Computed values

Fe1 Y1 [R-3m]
functional: r2SCAN+SOC
Y orbital moment for magnetization along the c axis: -0.009 μ_B
Fe orbital moment for magnetization along the c axis: 0.040 μ_B
Y orbital magnetic moment (spin quantization axis along a): -0.007 μ_B
Fe orbital magnetic moment (spin quantization axis along a): 0.041 μ_B

1L-PbI2/1L-ZrSe3
functional: r2SCAN+rVV10 with HSE06 band edges
electron barrier from ZrSe3 into PbI2: 0.245 eV